Computed values

TaPt3Zn2 (space group P4/mmm), on the lattice of VPt3Zn2
functional: DFT-r2SCAN
mean nearest-neighbor separation: 2.658 Å
avg. NN distance at the Ta site (12 neighbors): 2.779 Å

InAl2P2Bi (space group P3m1), keeping the InAl2P2Sb lattice
functional: DFT-r2SCAN
mean nearest-neighbor separation: 2.472 Å
avg. NN distance at the Bi site (4 neighbors): 2.748 Å

CoZn2MnSe4 (space group P-42m), under uniaxial strain of +1.5% in the [001] direction, other dimensions fixed
functional: DFT-HSE06
mean nearest-neighbor separation: 2.527 Å
shortest Se–neighbor distance in the first coordination shell: 2.522 Å
d_max from Se to its first coordination shell: 2.544 Å

BaCa2PAs (space group P4mm), on the lattice of BaCa2PSb
functional: DFT-r2SCAN
mean nearest-neighbor separation: 2.906 Å
avg. NN distance at the As site (4 neighbors): 3.091 Å

AlIn5P6 (space group Pmm2), keeping the In5AlAs6 lattice
functional: DFT-r2SCAN
mean nearest-neighbor separation: 2.574 Å
avg. NN distance at the P site (4 neighbors): 2.614 Å

SiSe2 (silicon diselenide) (space group Fdd2), keeping the GeSe2 lattice
functional: DFT-r2SCAN
mean nearest-neighbor separation: 2.300 Å
avg. NN distance at the Si site (4 neighbors): 2.306 Å

Ni2NbSi3 (space group P-4m2), keeping the VNi2Si3 lattice
functional: DFT-r2SCAN
mean nearest-neighbor separation: 2.326 Å
avg. NN distance at the Nb site (4 neighbors): 2.404 Å

YCuSnSe2S (space group Cc), +2.4% biaxial strain in the (100) plane, other dimensions held
functional: DFT-r2SCAN
mean nearest-neighbor separation: 2.497 Å
shortest Cu–neighbor distance in the first coordination shell: 2.318 Å
d_max from Cu to its first coordination shell: 2.603 Å

ZnCdAl2Br8 (space group P1), on the lattice of ZnCdAl2Cl8
functional: r²SCAN+D3(BJ)
mean nearest-neighbor separation: 2.310 Å
average distance from the Br site to its first coordination shell: 2.292 Å

CoNiTa4 (space group I422), under uniaxial strain of +1.5% in the [001] direction, other dimensions fixed
functional: DFT-r2SCAN
mean nearest-neighbor separation: 2.575 Å
shortest Co–neighbor distance in the first coordination shell: 2.488 Å
d_max from Co to its first coordination shell: 2.618 Å

CuTi3N2 (space group P6_3/mmc), keeping the Ti3ZnN2 lattice
functional: DFT-r2SCAN
mean nearest-neighbor separation: 2.195 Å
avg. NN distance at the Cu site (12 neighbors): 2.887 Å

AlGa3Mg2O8 (space group R3m), under biaxial strain of -2.25% in the (0001) plane, other dimensions fixed
functional: DFT-r2SCAN
mean nearest-neighbor separation: 1.873 Å
shortest O–neighbor distance in the first coordination shell: 1.796 Å
d_max from O to its first coordination shell: 2.042 Å

Rb2H2Te (space group C2/c), under biaxial strain of +1.6% in the (100) plane, other dimensions fixed
functional: DFT-r2SCAN
mean nearest-neighbor separation: 2.448 Å
shortest Rb–neighbor distance in the first coordination shell: 3.511 Å
d_max from Rb to its first coordination shell: 4.421 Å

MoInO4F (space group C2/m), under uniaxial strain of +3% in the [001] direction, other dimensions fixed
functional: DFT-r2SCAN
mean nearest-neighbor separation: 1.862 Å
shortest F–neighbor distance in the first coordination shell: 2.111 Å
d_max from F to its first coordination shell: 2.124 Å

PbCuSeTe (space group Pmc2_1), keeping the SnPbSeTe lattice
functional: rVV10
mean nearest-neighbor separation: 2.581 Å
avg. NN distance at the Cu site (5 neighbors): 2.980 Å

B11 AuTi (space group P4/nmm), [110]–[001] shear strain: +1.12%
functional: DFT-r2SCAN
mean nearest-neighbor separation: 2.707 Å
shortest Ti–neighbor distance in the first coordination shell: 2.707 Å
d_max from Ti to its first coordination shell: 3.325 Å